{"formula": "AgCoInF6", "sg": "P-31c", "xc": "r2SCAN+U", "average on-site plus induced spin moment μ_s per Co [μB]": 3}
{"formula": "Sr2ZnRhO6", "sg": "R-3", "xc": "r2SCAN", "average on-site plus induced spin moment μ_s per Rh [μB]": 2.89}
{"formula": "Sr3NiFe2O9", "sg": "P-3m1", "xc": "r2SCAN", "average on-site plus induced spin moment μ_s per Fe [μB]": 4.05}
{"formula": "Sr2SnIrO6", "sg": "P21/c", "xc": "r2SCAN", "average on-site plus induced spin moment μ_s per Ir [μB]": 1}
{"formula": "Mg2MnSnO6", "sg": "R3", "xc": "r2SCAN+U", "average on-site plus induced spin moment μ_s per Mn [μB]": 3}
{"formula": "CsW(PO4)2", "sg": "C2/m", "xc": "r2SCAN+U", "average on-site plus induced spin moment μ_s per W [μB]": 1}
{"formula": "CaScIrO6", "sg": "P-31c", "xc": "r2SCAN", "average on-site plus induced spin moment μ_s per Ir [μB]": 1.97}
{"formula": "In2CrF5", "sg": "C2/m", "xc": "r2SCAN+U+rVV10", "average on-site plus induced spin moment μ_s per Cr [μB]": 3}
{"formula": "Ni2PtUO8", "sg": "Cmmm", "xc": "r2SCAN", "average on-site plus induced spin moment μ_s per Ni [μB]": 2}
{"formula": "BaCoF4", "sg": "I4/mcm", "xc": "r2SCAN+U", "average on-site plus induced spin moment μ_s per Co [μB]": 3}
{"formula": "K2TcO4", "sg": "C2/m", "xc": "r2SCAN", "average on-site plus induced spin moment μ_s per Tc [μB]": 1}
{"formula": "CrRh2", "sg": "P63/mmc", "xc": "r2SCAN", "average on-site plus induced spin moment μ_s per Cr [μB]": 1.88}
{"formula": "Ti2FeIr2CuIn2", "sg": "P-4m2", "xc": "r2SCAN", "average on-site plus induced spin moment μ_s per Fe [μB]": 1.92}
{"formula": "Cr4SiSe8", "sg": "F-43m", "xc": "r2SCAN", "average on-site plus induced spin moment μ_s per Cr [μB]": 3}
{"formula": "Sr2ScSnO6", "sg": "Fm-3m", "xc": "r2SCAN", "average on-site plus induced spin moment μ_s per O [μB]": 0.17}
{"formula": "VSF3", "sg": "P21/c", "xc": "r2SCAN+U", "average on-site plus induced spin moment μ_s per V [μB]": 2}